Calculated properties

Q: What does r²SCAN give for CuAl in P63/mmc (on the lattice of AgAl)?
A: The ρ0λ along c is 11.94 10⁻¹⁶ Ω m².

Task: estimate the GGA-PBEsol result for NiAs-type VP.
Answer: ρ0λ along c 12.77 10⁻¹⁶ Ω m²

Task: estimate the GGA-PBEsol result for CsCl-type MgPd (+2% biaxial strain in the (001) plane, other dimensions held).
Answer: ρ0λ along c 8.703 10⁻¹⁶ Ω m² and average in-plane stress (tensile positive) 3.443 GPa

Q: What does GGA-PBEsol give for Be in P6₃/mmc?
A: The ρ0λ along c is 25.00 10⁻¹⁶ Ω m².

Task: estimate the GGA-PBEsol result for IrO₂ in P4₂/mnm.
Answer: ρ0λ along c 15.51 10⁻¹⁶ Ω m²

Q: What does GGA-PBEsol give for Al3N2As in P3m1?
A: The ρ0λ along c is 24.09 10⁻¹⁶ Ω m².

Task: estimate the GGA-PBEsol result for AlB2-type HfB2 in P6/mmm (at 7.5 GPa).
Answer: ρ0λ along c 23.22 10⁻¹⁶ Ω m²

Task: estimate the GGA-PBE result for B2 ZrRu in Pm-3m (+3% biaxial strain in the (001) plane).
Answer: ρ0λ along c 17.99 10⁻¹⁶ Ω m², E_strain 33.02 meV per atom and average in-plane stress (tensile positive) 10.06 GPa

Q: What does GGA-PBEsol give for TaTi2C3 in P-3m1?
A: The ρ0λ along c is 10.79 10⁻¹⁶ Ω m².

Task: estimate the r²SCAN result for hcp Mg (+1% biaxial strain in the (0001) plane).
Answer: ρ0λ along c 9.935 10⁻¹⁶ Ω m², E_strain 1.656 meV per atom and average in-plane stress (tensile positive) 0.896 GPa

Task: estimate the r²SCAN result for TiNbC₂ in P4/mmm (1 + 1 superlattice).
Answer: ρ0λ along c 9.624 10⁻¹⁶ Ω m²

Task: estimate the revPBE result for Ag in Fm-3m (-0.75% biaxial strain in the (001) plane).
Answer: ρ0λ along c 8.673 10⁻¹⁶ Ω m²

Task: estimate the r²SCAN result for Zr₂Ga in I4/mcm.
Answer: ρ0λ along c 9.084 10⁻¹⁶ Ω m²

Task: estimate the GGA-PBEsol result for Hf₂Ni in I4/mcm.
Answer: ρ0λ along c 19.33 10⁻¹⁶ Ω m²

Task: estimate the r²SCAN result for Pt₂Al₃ in P-3m1 (+1% uniaxial strain along [0001], other dimensions held).
Answer: ρ0λ along c 28.48 10⁻¹⁶ Ω m², E_strain 1.565 meV per atom and stress along the uniaxial loading direction (positive for tension) 3.077 GPa

Q: What does r²SCAN give for HfTiN₂ in P4/mmm (1 + 1 superlattice)?
A: The ρ0λ along c is 6.286 10⁻¹⁶ Ω m².

Task: estimate the GGA-PBEsol result for cubic antiperovskite MgCNi₃ (-1.2% biaxial strain in the (001) plane).
Answer: ρ0λ along c 10.78 10⁻¹⁶ Ω m², E_strain 3.843 meV per atom and average in-plane stress (tensile positive) -4.986 GPa

Q: What does GGA-PBEsol give for YIr2Si2 in I4/mmm?
A: The ρ0λ along c is 11.30 10⁻¹⁶ Ω m².

Q: What does GGA-PBEsol give for LuCu₂Si₂ in I4/mmm?
A: The ρ0λ along c is 16.29 10⁻¹⁶ Ω m².

Q: What does GGA-PBEsol give for TaVGe in P3m1?
A: The ρ0λ along c is 15.66 10⁻¹⁶ Ω m².

Task: estimate the r²SCAN result for MgAuSn in P63mc (on the lattice of YAuSn).
Answer: ρ0λ along c 9.628 10⁻¹⁶ Ω m²

Q: What does GGA-PBEsol give for LaNi₂Si₂ in I4/mmm?
A: The ρ0λ along c is 9.948 10⁻¹⁶ Ω m².

Q: What does GGA-PBEsol give for ZrTa₂C₃ in I4/mmm?
A: The ρ0λ along c is 8.794 10⁻¹⁶ Ω m².

Q: What does GGA-PBEsol give for CdIrSi₃ in I4mm?
A: The ρ0λ along c is 17.09 10⁻¹⁶ Ω m².

Q: What does GGA-PBEsol give for rutile-type RuO₂ (+0.5% uniaxial strain along [001])?
A: The ρ0λ along c is 11.11 10⁻¹⁶ Ω m², the E_strain is 0.301 meV per atom and the stress along the uniaxial loading direction (positive for tension) is 2.099 GPa.

Task: estimate the r²SCAN result for WMoN in I-4m2.
Answer: ρ0λ along c 10.76 10⁻¹⁶ Ω m²

Q: What does GGA-PBEsol give for W₃Mo₂ in I4/mmm?
A: The ρ0λ along c is 7.538 10⁻¹⁶ Ω m².

Q: What does GGA-PBEsol give for rock-salt LaSb in Fm-3m (-3% biaxial strain in the (001) plane)?
A: The ρ0λ along c is 82.99 10⁻¹⁶ Ω m², the E_strain is 32.54 meV per atom and the average in-plane stress (tensile positive) is -5.613 GPa.

Task: estimate the GGA-PBEsol result for Ti2Ga in P63/mmc (-4.5% biaxial strain in the (0001) plane, other dimensions held).
Answer: ρ0λ along c 7.540 10⁻¹⁶ Ω m², E_strain 76.05 meV per atom and average in-plane stress (tensile positive) -19.66 GPa

Q: What does GGA-PBEsol give for Zr₂HfN₃ in P-3m1 (on the lattice of Zr2TiN3)?
A: The ρ0λ along c is 7.433 10⁻¹⁶ Ω m².

Task: estimate the GGA-PBEsol result for LaIrSi₃ in I4mm.
Answer: ρ0λ along c 18.93 10⁻¹⁶ Ω m²

Task: estimate the GGA-PBEsol result for CaNi2Si2 in I4/mmm.
Answer: ρ0λ along c 10.99 10⁻¹⁶ Ω m²